formula; space group; theory; direct-transition absorption onset at α = 1 × 10⁴ cm⁻¹ [eV]; calculated optical absorption onset relative to E_g [eV]; direct-transition absorption onset at α = 10 × 10⁴ cm⁻¹ [eV]; direct-transition absorption coefficient α(589 nm) [per μm]; η_max of an ideal 0.5 μm thick solar cell (direct transitions only) [%]
C4H12ClP; #186; r2SCAN+rVV10 shifted to the HSE06 gap; 6.33; 0.11; 6.85; 0.00; 0.0
Ba3CaCuSi6O17; #40; r2SCAN shifted to the HSE06 gap; 4.99; 0.59; 8.71; 0.00; 0.0
ordered Na2Se0.5S0.5; #141; r2SCAN+rVV10 shifted to the HSE06 gap; 3.29; 0.02; 4.03; 0.00; 2.3
K2NiNp3O12; #12; r2SCAN shifted to the HSE06 gap; 2.82; 0.11; 4.02; 0.00; 2.8
La6ZnGe2S14; #143; r2SCAN shifted to the HSE06 gap; 3.22; 0.37; 3.50; 0.00; 2.9
Bi2ClF5; #71; r2SCAN shifted to the HSE06 gap + SOC; 4.10; 0.02; 4.38; 0.00; 0.0
K3UO2F5; #88; r2SCAN shifted to the HSE06 gap; 6.02; 0.85; 6.16; 0.00; 0.0
La3CuGeS7; P63; r2SCAN shifted to the HSE06 gap; 3.12; 0.41; 3.44; 0.00; 3.2
La3BiO4Cl4; Amm2; r2SCAN shifted to the HSE06 gap; 5.16; 0.12; 5.51; 0.00; 0.0
K2Ga2Sb2O7; P-3m1; r2SCAN shifted to the HSE06 gap; 4.70; 0.27; 4.83; 0.00; 0.0
C12H18O7; #2; r2SCAN+rVV10 shifted to the HSE06 gap; 5.56; 0.04; 7.58; 0.00; 0.0
SrSiF6; R-3m; r2SCAN shifted to the HSE06 gap; 10.84; 0.76; 11.51; 0.00; 0.0